Task: estimate the SevenNet-0 (machine-learned potential) result for Sr3Y2O6 in I4/mmm (remark: without LO-TO splitting).
Answer: highest Γ-point phonon frequency 584 cm^-1

Q: What does optB86b-vdW give for half-Heusler NbIrSn (+1.6% biaxial (001) strain at constant perpendicular cell length)?
A: The energy relative to the unstrained structure is 12.12 meV per atom and the average of the two in-plane principal stresses (tension taken as positive) is 6.021 GPa.

Task: estimate the r2SCAN meta-GGA result for Sn2GePb5 in Cmm2 (under biaxial strain of +3% in the (001) plane).
Answer: lattice constant a 9.697 Å, unit cell dimension b 9.790 Å, c-axis length 6.488 Å, crystal density 7.257 g/cm^3, mean nearest-neighbour (NN) spacing 2.842 Å and shortest bond length from Ge to its first coordination sphere 2.748 Å

Task: estimate the PET-OMAD-S (machine-learned potential) result for zinc-blende MgSe in F-43m (under biaxial strain of -1.2% in the (111) plane).
Answer: energy relative to the unstrained structure 1.610 meV per atom and average of the two in-plane principal stresses (tension taken as positive) -0.836 GPa